PBEsol on HSE06 geometries run on monoclinic ZrO2 [P21/c], F on O's site next to interstitial F, charge -1, spin 1/2, on the O site with 3 Zr at a mean 2.09 Å, about C1 symmetry, nucleus: F with 3 Zr at 2.24 to 2.52 Å, 1 F at 2.27 Å and 4 O at 2.36 to 2.54 Å, part of the defect, 2.52 Å from the atom with the most spin (remark: in a test radical the isotropic part was over 25% off the all-electron value) finished: isotropic ¹⁹F hyperfine coupling constant = 49.0 MHz, ¹⁹F dipolar hyperfine coupling T (A∥ = A_iso + 2T) = 6.45 MHz
HSE06 run on monoclinic HfO₂ [No. 14], (Ca_Hf–F_O) defect complex, charge 0, spin 1/2, on the O site with 3 Hf at a mean 2.08 Å, about C1 symmetry, nucleus: F with 2 Hf at 2.09 to 2.22 Å and 1 Ca at 2.23 Å, part of the defect, 2.94 Å from the atom with the most spin (remark: this charge is never the stable one; in a test radical the isotropic part was over 25% off the all-electron value) finished: isotropic ¹⁹F hyperfine coupling constant = 0.22 MHz, ¹⁹F dipolar hyperfine coupling T (A∥ = A_iso + 2T) = 3.05 MHz
HSE06 run on zircon (ZrSiO₄), (F_O–F_O) defect complex, charge +1, spin 1/2, about C2 symmetry, nucleus: F with 1 Si at 1.66 Å and 2 Zr at 2.32 to 2.51 Å, part of the defect, 2.32 Å from the atom with the most spin, mean of 2 alike (remark: this charge is never the stable one; in a test radical the isotropic part was over 25% off the all-electron value) finished: isotropic ¹⁹F hyperfine coupling constant = 14.4 MHz, ¹⁹F dipolar hyperfine coupling T (A∥ = A_iso + 2T) = 13.8 MHz
DD-PBE0 on HSE06 geometries run on hafnon (HfSiO₄), (F_O–F_O) defect complex, charge +1, spin 1/2, about C2 symmetry, nucleus: F with 1 Si at 1.79 Å and 2 Hf at 2.22 to 2.35 Å, part of the defect, 1.79 Å from the atom with the most spin, mean of 2 alike (remark: this charge is never the stable one) finished: isotropic ¹⁹F hyperfine coupling constant = 932 MHz, ¹⁹F dipolar hyperfine coupling T (A∥ = A_iso + 2T) = 150 MHz, spin density integrated over the atom's Voronoi cell = 0.110 electrons